First-principles data

Q: What does vdW-DF-cx give for a sheet of NbWS4 (Cm) (2 layers)?
A: The work function is 5.9 eV.

Q: What does DFT-r2SCAN give for Nb2RuPt (110) (#123) (6.0 Å film)?
A: The work function is 4.6 eV.

Q: What does DFT-PBE give for B2 cobalt monoaluminide (110) (#221) (12.0 Å film)?
A: The work function is 4.9 eV.

Q: What does DFT-PBE give for the (010) surface of WMoGeSi3 (Amm2) (9.1 Å film)?
A: The work function is 4.3 eV.